When the reaction AlCl3(g) → AlCl2* + Cl* (dissociative adsorption) at two bonded surface atoms (bare Si and bare Si) on Si(110) surface with its remaining dangling bonds terminated by H (in-plane supercell area 1.25 nm²) is calculated with transition-state theory on HSE06-D3(BJ)//r2SCAN+rVV10 with a ωB97M-V cluster correction (remark: r2SCAN+rVV10 missed its lab check on barriers; a higher saddle may lie on the way; the saddle covers only a later part of the step), the decadic logarithm of the kinetic constant in 1/s from the starting configuration of the reaction path at 1000 °C is 12.5.